When ZnHg5Te6 [I222] is calculated with DFT-r2SCAN (remark: doubtful: the cell and its end members may not have kept one structure), the energy of mixing from ZnTe and HgTe in the P6422 structure is -2.890 meV/atom.